Computed values

We ran GGA-PBEsol on ordered In0.8Al0.2As0.2Sb0.8 (space group #99) and found that its a-axis lattice constant is 4.011 Å, its c-axis length is 16.44 Å, its density is 6.578 g/cc and its mean NN distance is 2.882 Å. When Cs1 Lu1 O8 S2 (space group #12) (under biaxial strain of +0.5% in the (100) plane) is calculated with MACE-MPA-0+D3(BJ) (machine-learned potential), the E_strained − E_unstrained is 0.163 meV/atom and the average in-plane normal stress (+ tensile, − compressive) is 0.284 GPa. When Al1 O3 Sc1 (space group #8) is calculated with GGA-PBEsol, the harmonic mean of the directional hole effective masses is 3.247 mₑ. We ran GGA-PBE on Zn2CdSnO4 (space group P4mm) and found that its density is 5.532 g/cc, its mean NN distance is 2.099 Å, its a-axis lattice constant is 3.993 Å, its c-axis length is 8.019 Å and its average distance from the Zn site to its 4 nearest neighbors is 2.053 Å. When Ag4 Ni1 Pd1 Sn2 (space group #115) (+4.5% [001]/[110] shear strain) is calculated with PW91 (remark: doubtful: it includes the strain energy of another functional's geometry), the E_strained − E_unstrained is 6.952 meV/atom. When Re1 Se8 Ta1 W2 (space group #25) is calculated with rSCAN (remark: doubtful: it includes the strain energy of another functional's geometry), the formation enthalpy is -0.58 eV per atom. When D019 MoRh3 (space group P63/mmc) is calculated with GGA-PBE, the formation enthalpy is -0.26 eV per atom. When Ca1 F4 Mn1 (space group #140) is calculated with r2SCANh, the largest local spin magnetic moment μ_spin is 4.246 μB.